Calculated properties

Ir(111), with a quarter layer of O in fcc hollows (2×2), C atom (bonded to H, 2 C and Zr; one of 5 alike) of intact adsorbed ZrCp(NMe2)3, coverage 0.98 per nm² by PBEsol ΔSCF on r2SCAN+rVV10 geometries (remark: its lab check passed, but had no case like this) → binding energy of the C 1s photoemission line (zero at the Fermi level, calibrated using one measured line) 284.50 eV
bare (110) face of NiAl, C atom (in C2H6Ga; bonded to 3 H and Ga; one of 2 alike) of reacted GaMe3 (split into C2H6Ga (on Ni) and CH3 (on Al and Ni)), at a coverage of 1.08/nm² by RPBE ΔSCF on r2SCAN+rVV10 geometries (remark: its lab check passed, but had no case like this; other products may be lower) → binding energy of the C 1s photoemission line (zero at the Fermi level, calibrated using one measured line) 283.35 eV
a-SiO2 with OH coverage of 4.1 nm⁻², C atom (in C2H4O; bonded to H, O and C, and to O of the surface) of reacted MeCHO (inserted into a surface Si-O bond), at a coverage of 0.69/nm² by PBEsol ΔSCF on r2SCAN+rVV10 geometries (remark: its lab check passed, but had no case like this; one small patch, and a learned potential made the glass; the surface is metastable, as it has a lower form; other products may be lower) → C 1s core-level binding energy (CLBE, from the surface's pre-adsorption vacuum level, aligned to one measured peak) 294.01 eV
bare TiN(100), C atom (in C9H24HfN3; bonded to 2 H, N and C; one of 3 alike) of the adsorbed product of the step Hf(NEtMe)4 → Hf(NEtMe)3* + NEtMe*, coverage 0.86 per nm² by RPBE ΔSCF on r2SCAN+rVV10 geometries (remark: its lab check passed, but had no case like this; the product may have lower forms; the hole is probably overscreened in this small cell) → binding energy of the C 1s photoemission line (zero at the Fermi level, calibrated using one measured line) 286.64 eV
Mo(110)-(2×1) with 0.5 ML of O in threefold hollow sites, C atom (bonded to H, O and 2 C) of intact adsorbed iPrOH, at a coverage of 0.89/nm² by r2SCAN ΔSCF on r2SCAN+rVV10 geometries → binding energy of the C 1s photoemission line (zero at the Fermi level, calibrated using one measured line) 286.84 eV
hydroxylated α-Al2O3(0001) termination with 15.3 μ-OH/nm², C atom (in C2H6Al; bonded to 3 H and Al; one of 2 alike) of the adsorbed product of the step O-H* + AlMe3 → O-AlMe2* + CH4, at a coverage of 0.73/nm² by r2SCAN ΔSCF on r2SCAN+rVV10 geometries (remark: its lab check passed, but had no case like this; the product may have lower forms) → C 1s core-level binding energy (CLBE, from the surface's pre-adsorption vacuum level, aligned to one measured peak) 286.96 eV
gaseous tetrakis(dimethylamido)hafnium (Hf(NMe2)4), C atom (bonded to 3 H and N; one of 8 alike), isolated molecule by r2SCAN ΔSCF on r2SCAN+rVV10 geometries (remark: its lab check passed, but lacked some of these elements) → vacuum-referenced C 1s core-level binding energy calibrated against one experimental peak 290.85 eV, C 1s BE shift from C with 4 bonded H neighbors in CH4 vapor 0.01 eV, ΔBE_initial(C 1s) vs. C bonded to 4 H in CH4(g) 0.89 eV, screening contribution to the C 1s binding energy shift with respect to C bound to 4 H atoms in gaseous CH4 -0.88 eV
surface-hydroxylated m-HfO2(-111) (2.3 OH_t and 2.3 OH_br per nm²), C atom (bonded to 3 H and C) of intact adsorbed BuPO3H2, at a coverage of 0.76/nm² by r2SCAN ΔSCF on r2SCAN+rVV10 geometries (remark: its lab check passed, but had no case like this; at best metastable, as a reacted form is lower) → C 1s core-level binding energy (CLBE, from the surface's pre-adsorption vacuum level, aligned to one measured peak) 289.70 eV
(2×2)-O_hcp/Ru(0001) at θ_O = 0.25, C atom (bonded to H, O and C, and to Ru of the surface) of intact adsorbed benzaldehyde, at a coverage of 0.99/nm² by RPBE ΔSCF on r2SCAN+rVV10 geometries (remark: its lab check passed, but had no case like this; a bond of the surface opens) → binding energy of the C 1s photoemission line (zero at the Fermi level, calibrated using one measured line) 285.16 eV
Si-terminated bare CoSi2(111) surface (outermost trilayer Si-Co-Si), C atom (in CHO; bonded to H and O, and to Co of the surface) of reacted HCOOH (split into OH (on Si) and CHO (on Co and Si)), at a coverage of 0.91/nm² by PBEsol ΔSCF on r2SCAN+rVV10 geometries (remark: its lab check passed, but had no case like this; other products may be lower) → binding energy of the C 1s photoemission line (zero at the Fermi level, calibrated using one measured line) 284.97 eV
bare RuAl(110), C atom (in C4H11NSi; bonded to 3 H and C; C-C 1.51 Å) of reacted SiH3(NEt2) (split into C4H11NSi (on Al and Ru) and 2 × H (on Ru)), coverage 1.00 per nm² by PBEsol ΔSCF on r2SCAN+rVV10 geometries (remark: its lab check passed, but had no case like this; other products may be lower) → binding energy of the C 1s photoemission line (zero at the Fermi level, calibrated using one measured line) 284.52 eV
gaseous bis(cyclopentadienyl)magnesium (MgCp2), C atom (bonded to H, 2 C and Mg; one of 10 alike), free gas-phase molecule by RPBE ΔSCF on r2SCAN+rVV10 geometries (remark: its lab check passed, but lacked some of these elements) → vacuum-referenced C 1s core-level binding energy calibrated against one experimental peak 289.89 eV, C 1s BE shift from C with 4 bonded H neighbors in CH4 vapor -0.95 eV